When a gain peak (mostly the Si-H stretch of SiH bonded to Ge and two Si) in the infrared difference spectrum (after less before, reacting groups only, field normal to the surface, 20 cm-1 line width) of the step BH3(g) → BH2* + H* (at two bonded surface atoms (bare Ge and bare Ge)) on otherwise H-terminated Si(110) (1.3 nm² cell) is calculated with r2SCAN+rVV10 (remark: not checked against measurements; the product may have lower forms), the IR intensity increase ΔI per cell, as one line of the same peak height is 7.6 km/mol.

When a gain peak (mostly the O-H stretch of weakly hydrogen-bonded OH bonded to Hf and Si) in the infrared difference spectrum (after less before, reacting groups only, field normal to the surface, 20 cm-1 line width) of the step Ga-O-H* + HfCl4 → Ga-O-HfCl3* + HCl (earlier: GaMe3 binds at O-H and loses Me as CH4, then H2O replaces the grafted group's Me with OH, releasing CH4 (twice)) on α-cristobalite SiO2(101) surface with 4.9 single silanol groups per nm² (1.6 nm² cell) is calculated with r2SCAN+rVV10 (remark: not checked against measurements; the product may have lower forms), the IR intensity increase ΔI per cell, as one line of the same peak height is 12 km/mol.

When a gain peak (mostly the Si-H stretch of SiH2 bonded to C and Ge) in the infrared difference spectrum (after less before, reacting groups only, field normal to the surface, 20 cm-1 line width) of the step SiH3CH3(g) → SiH2CH3* + H* (at the two atoms of one dimer (bare Ge and bare Ge)) on clean Ge(001)-2×1 (2.6 nm² cell) is calculated with r2SCAN+rVV10 (remark: not checked against measurements; the product may have lower forms), the IR intensity increase ΔI per cell, as one line of the same peak height is 24 km/mol.

We ran r2SCAN+rVV10 on a gain peak (mostly the scissor of CH2 bonded to two Ir) in the infrared difference spectrum (after less before, reacting groups only, field normal to the surface, 20 cm-1 line width) of the step Me* → CH2* + H* (earlier: Me is adsorbed alone) on bare Ir(111) (1.0 nm² cell) (remark: not checked against measurements; other bonds also changed, which the equation doesn't show; the product may have lower forms) and found that its IR intensity increase ΔI per cell, as one line of the same peak height is 2.8 km/mol.

We ran r2SCAN+rVV10 on a gain peak (mostly the umbrella of CH3 bonded to Si) in the infrared difference spectrum (after less before, reacting groups only, field normal to the surface, 20 cm-1 line width) of the step O-H* + SiMe3(NMe2) → O-SiMe3* + HNMe2 on amorphous InGaZnO4 surface with 6.9 OH groups per nm² (1.2 nm² cell) (remark: not checked against measurements; one small patch, and a learned potential made the glass; the product may have lower forms) and found that its IR intensity increase ΔI per cell, as one line of the same peak height is 24 km/mol.

We ran r2SCAN+rVV10 on a gain peak (mostly the antisymmetric deformation of CH3 bonded to Si; the lower in wavenumber of 2 such) in the infrared difference spectrum (after less before, reacting groups only, field normal to the surface, 20 cm-1 line width) of the step SiMe3(NMe2) → SiMe3* + NMe2* on pristine hexagonal La2O3(0001) (1.2 nm² cell) (remark: not checked against measurements; the product may have lower forms) and found that its IR intensity increase ΔI per cell, as one line of the same peak height is 1.5 km/mol.

We ran r2SCAN+rVV10 on a gain peak (mostly the symmetric N-H stretch of weakly hydrogen-bonded NH2 bonded to Si) in the infrared difference spectrum (after less before, reacting groups only, field normal to the surface, 20 cm-1 line width) of the step N-H* + SiPh(OMe)3 → N-SiPh(OMe)2* + MeOH on (0001)-oriented β-Si3N4 with 6.0 NH2 and 6.0 NH surface species per nm² (1.5 nm² cell) (remark: not checked against measurements; the product may have lower forms) and found that its IR intensity increase ΔI per cell, as one line of the same peak height is 14 km/mol.

We ran r2SCAN+rVV10 on a gain peak (mostly the up-and-down vibration of H bonded to three Mo) in the infrared difference spectrum (after less before, reacting groups only, field normal to the surface, 20 cm-1 line width) of the step H2O → OH* + H* (H2O dissociates at a bond to H) on clean Mo(110) (1.1 nm² cell) (remark: not checked against measurements; the product may have lower forms) and found that its IR intensity increase ΔI per cell, as one line of the same peak height is 1.3 km/mol.